Calculated properties

crystal, symmetry, method, result
C₁₂H₁₃BrO₂, "C2, no. 5", r2SCAN+rVV10, elastic constant (C46) 1.4 GPa
FrMgGaF₆, "Imma, no. 74", r2SCAN+SOC, valence spin splitting 0.00 meV; valence spin splitting coefficient α 0.00 eV Å; conduction spin splitting 0.00 meV; conduction spin splitting coefficient α 0.00 eV Å
Ruddlesden-Popper SrSm₂Al₂O₇, -, DFT-r2SCAN, mean electron effective mass 0.61 electron masses
Ca₂PtAu₃Sn₄, "P4̄m2, no. 115", DFT-r2SCAN, interband ε2 (3 eV) 12; interband ε2 (5 eV) 6.2
YMgAu₄, "C2/m, no. 12", DFT-r2SCAN, elastic constant (C44) 53.7 GPa; elastic constant (C55) 30.0 GPa; elastic constant (C66) 40.3 GPa; elastic constant (C15) 10.0 GPa; elastic constant (C25) -3.4 GPa; elastic constant (C35) 9.2 GPa
Li₃IrH₄, "Cmcm, no. 63", r2SCAN+SOC, valence spin splitting 0.00 meV; valence spin splitting coefficient α 0.00 eV Å; conduction spin splitting 0.00 meV; conduction spin splitting coefficient α 0.00 eV Å
Na₃Sr(O₂)₄, "Fmmm, no. 69", DFT-r2SCAN, absorption of a small sphere in water (400 to 700 nm) 0.23 μm²/μm³; absorption of a small sphere in water (700 to 1350 nm) 26 μm²/μm³
LaAu₂Ga₂, "I4/mmm, no. 139", DFT-r2SCAN, absorption of a small sphere in water (400 to 700 nm) 21 μm²/μm³; absorption of a small sphere in water (700 to 1350 nm) 4.9 μm²/μm³